{"compound": "amorphous indium gallium oxide with an atomic In:Ga ratio of 1:1", "system": "O atom (bonded to 1 In and 2 Ga at 1.86 to 2.15 Å) (the higher in coupling of 2 such), defect-free quenched configuration #6", "method": "r2SCAN with semicore states", "remark": "such values missed their lab check; a learned potential made the glass", "¹⁷O NMR quadrupolar coupling parameter C_Q [MHz]": 5.26}
{"compound": "amorphous gallium zinc oxide with an atomic Ga:Zn ratio of 5:1", "system": "O atom (bonded to 3 Ga; 3.03 Å from the defect) at interstitial H (charge -1; as a hydroxyl; nearest metals Ga at 2.4 Å, Ga at 2.5 Å, Ga at 2.6 Å, Ga at 3.1 Å and Ga at 3.2 Å)", "method": "HSE06 on r2SCAN geometries", "remark": "such values missed their lab check; a learned potential made the glass; metals trap two of the electrons; includes a lasting rearrangement of the glass", "¹⁷O NMR quadrupolar coupling parameter C_Q [MHz]": 4.63}
{"compound": "amorphous In-Ga-Zn oxide (In:Ga:Zn = 3:1:1)", "system": "O atom (bonded to 2 In and 1 Ga at 1.91 to 2.15 Å), defect-free, quenched sample 5", "method": "LAK on r2SCAN geometries", "remark": "such values missed their lab check; a learned potential made the glass", "¹⁷O NMR quadrupolar coupling parameter C_Q [MHz]": 5.12}
{"compound": "amorphous In-Ga oxide (In:Ga = 3:1)", "system": "O atom (bonded to 4 In; 3.55 Å from the defect) at an O vacancy (charge +2; the missing O was bonded to 4 In; nearest metals In at 2.1 Å, In at 2.2 Å, In at 2.4 Å, In at 2.6 Å and In at 3.5 Å)", "method": "HSE06 on r2SCAN geometries", "remark": "such values missed their lab check; a learned potential made the glass; the structure isn't a minimum in HSE06", "¹⁷O NMR quadrupolar coupling parameter C_Q [MHz]": -1.93}
{"compound": "amorphous Ga2O3", "system": "O atom (bonded to 3 Ga at 1.82 to 2.00 Å) (the highest in coupling of 3 such), defect-free, quenched sample 8", "method": "LAK on r2SCAN geometries", "remark": "such values missed their lab check; a learned potential made the glass", "¹⁷O NMR quadrupolar coupling parameter C_Q [MHz]": 4.91}
{"compound": "amorphous In-Ga-Zn oxide (In:Ga:Zn = 10:1:1)", "system": "O atom (bonded to 3 In and 1 Zn; 3.47 Å from the defect) at an O vacancy (charge 0; the missing O was bonded to 3 In and 1 Zn; nearest metals In at 2.1 Å, In at 2.1 Å, Zn at 2.6 Å, In at 2.9 Å and Zn at 3.7 Å)", "method": "LAK on r2SCAN geometries", "remark": "such values missed their lab check; a learned potential made the glass", "¹⁷O NMR quadrupolar coupling parameter C_Q [MHz]": 1.81}
{"compound": "amorphous gallium zinc oxide with an atomic Ga:Zn ratio of 1:1", "system": "O atom (bonded to 1 Ga and 2 Zn; 2.79 Å from the defect) at an O vacancy (charge 0; the missing O was bonded to 1 Ga and 2 Zn; nearest metals Zn at 1.4 Å, Ga at 1.7 Å, Zn at 1.9 Å, Ga at 3.1 Å and Ga at 3.4 Å)", "method": "r2SCAN", "remark": "such values missed their lab check; a learned potential made the glass", "¹⁷O NMR quadrupolar coupling parameter C_Q [MHz]": 4.16, "quadrupolar asymmetry parameter ηQ": 0.39}
{"compound": "amorphous indium gallium oxide with an atomic In:Ga ratio of 2:1", "system": "O atom (bonded to 3 In and 1 Ga; to 2 In and 1 Ga without the defect; 3.13 Å from the defect) at an O vacancy (charge 0; the missing O was bonded to 1 In and 2 Ga; nearest metals In at 1.5 Å, Ga at 1.9 Å, In at 3.2 Å, Ga at 3.2 Å and Ga at 3.4 Å)", "method": "r2SCAN", "remark": "such values missed their lab check; a learned potential made the glass; includes a lasting rearrangement of the glass", "¹⁷O NMR quadrupolar coupling parameter C_Q [MHz]": 2.54, "quadrupolar asymmetry parameter ηQ": 0.78}
{"compound": "In-Ga-Zn oxide (amorphous, 1:2:1 metal atomic ratio)", "system": "O atom (bonded to 1 In, 1 Ga and 1 Zn; 2.82 Å from the defect) at interstitial H (charge +1; as a hydroxyl; nearest metals In at 2.6 Å, Zn at 2.7 Å, In at 2.8 Å, Zn at 2.9 Å and In at 3.0 Å)", "method": "LAK on r2SCAN geometries", "remark": "such values missed their lab check; a learned potential made the glass", "¹⁷O NMR quadrupolar coupling parameter C_Q [MHz]": 4.30}
{"compound": "amorphous In-Zn oxide (In:Zn = 1:3)", "system": "O atom (bonded to 2 In and 2 Zn; 3.10 Å from the defect) at interstitial H (charge +1; as a hydroxyl; nearest metals Zn at 2.3 Å, Zn at 2.5 Å, In at 2.8 Å, In at 2.8 Å and In at 3.0 Å)", "method": "LAK on r2SCAN geometries", "remark": "such values missed their lab check; a learned potential made the glass; includes a lasting rearrangement of the glass", "¹⁷O NMR quadrupolar coupling parameter C_Q [MHz]": 3.21}
{"compound": "amorphous In-Ga-Zn oxide (In:Ga:Zn = 1:4:1)", "system": "O atom (bonded to 1 In and 2 Ga; 3.43 Å from the defect) at interstitial H (charge -1; as a hydroxyl; nearest metals Ga at 2.5 Å, Ga at 2.6 Å, In at 2.8 Å, Ga at 2.8 Å and Ga at 3.6 Å)", "method": "HSE06 on r2SCAN geometries", "remark": "such values missed their lab check; a learned potential made the glass; metals trap two of the electrons, and in HSE06 such forms are almost never as stable as charge +1", "¹⁷O NMR quadrupolar coupling parameter C_Q [MHz]": 5.56}
{"compound": "amorphous In-Ga-Zn oxide (In:Ga:Zn = 3:2:1)", "system": "O atom (bonded to 1 In and 1 Ga; to 1 In and 2 Ga without the defect; 1.40 Å from the defect) at an O vacancy with two H 2.1 and 4.1 Å away (charge +2; as one H on metal and a hydroxyl; the missing O was bonded to 1 In and 2 Ga; the metals nearest to the vacant site are Ga at 2.4 Å, In at 2.5 Å, Ga at 2.6 Å, In at 3.2 Å and In at 3.3 Å)", "method": "r2SCAN", "remark": "such values missed their lab check; a learned potential made the glass", "¹⁷O NMR quadrupolar coupling parameter C_Q [MHz]": -4.99, "quadrupolar asymmetry parameter ηQ": 0.63}
{"compound": "InGaZnO4 (amorphous)", "system": "O atom (bonded to 2 In and 1 Ga; 2.56 Å from the defect) at interstitial H (charge +1; as a hydroxyl; nearest metals Ga at 2.6 Å, In at 2.7 Å, In at 2.7 Å, Ga at 3.0 Å and Zn at 3.4 Å)", "method": "HSE06 on r2SCAN geometries", "remark": "such values missed their lab check; a learned potential made the glass; includes a lasting rearrangement of the glass", "¹⁷O NMR quadrupolar coupling parameter C_Q [MHz]": 4.49}
{"compound": "amorphous indium gallium oxide with an atomic In:Ga ratio of 1:2", "system": "O atom (bonded to 1 In and 2 Ga; 2.80 Å from the defect) at an O vacancy holding two H (charge 0; as two H on metals; the missing O was bonded to 3 Ga; nearest metals Ga at 1.9 Å, Ga at 2.3 Å, Ga at 2.4 Å, Ga at 2.9 Å and Ga at 3.0 Å)", "method": "HSE06 on r2SCAN geometries", "remark": "such values missed their lab check; a learned potential made the glass", "¹⁷O NMR quadrupolar coupling parameter C_Q [MHz]": 5.51}
{"compound": "amorphous In-Ga oxide (In:Ga = 1:5)", "system": "O atom (bonded to 3 Ga at 1.83 to 1.95 Å), defect-free, quenched sample 3", "method": "r2SCAN with semicore states", "remark": "such values missed their lab check; a learned potential made the glass", "¹⁷O NMR quadrupolar coupling parameter C_Q [MHz]": 5.46}
{"compound": "amorphous indium zinc oxide with an atomic In:Zn ratio of 5:1", "system": "O atom (bonded to 4 In; 3.87 Å from the defect) at interstitial H (charge +1; as a hydroxyl; nearest metals Zn at 2.4 Å, In at 2.6 Å, In at 2.7 Å, In at 3.0 Å and In at 3.1 Å)", "method": "HSE06 on r2SCAN geometries", "remark": "such values missed their lab check; a learned potential made the glass", "¹⁷O NMR quadrupolar coupling parameter C_Q [MHz]": 3.15}